Calculated properties

1. Y3CuSe6 (yttrium copper selenide) (P-1), +1% uniaxial deformation along [001]: r²SCAN density of states within about 0.2 eV of the Fermi level 0.183 states/eV per atom, energy relative to the unstrained cell 0.528 meV/atom, uniaxial stress, positive in tension 0.572 GPa